Computed values

rev-vdW-DF2 predicts that alpha-As<sub>2</sub>Te<sub>3</sub> has an E<sub>f</sub> of 0.0 eV atom⁻¹. In the lab, it shows a formation enthalpy of -9 kcal/mol (298 K). DFT (PBE) predicts that Cs<sub>5</sub>LiSb<sub>2</sub> (No. 166) (treated as non-magnetic) has an E<sub>f</sub> of -0.4 eV atom⁻¹. r2SCAN meta-GGA predicts that U<sub>2</sub>TiO<sub>6</sub> (No. 15) has an E<sub>f</sub> of -3.5 eV atom⁻¹. r2SCAN+rVV10 predicts that CsHgBr<sub>3</sub> (No. 152) has an E<sub>f</sub> of -1.2 eV atom⁻¹. r2SCAN+U predicts that LiMn<sub>2</sub>AsO<sub>6</sub> (No. 146) has an E<sub>f</sub> of -1.9 eV atom⁻¹. r2SCAN+D4 gives CPO<sub>2</sub>NF<sub>2</sub> (No. 82) an E<sub>f</sub> of -1.7 eV atom⁻¹. r2SCAN+rVV10 gives YIn<sub>3</sub>Cl<sub>6</sub> (No. 4) an E<sub>f</sub> of -1.7 eV atom⁻¹. r2SCAN+U+rVV10 gives Cs<sub>2</sub>MnBr<sub>5</sub> (No. 107) an E<sub>f</sub> of -1.5 eV atom⁻¹.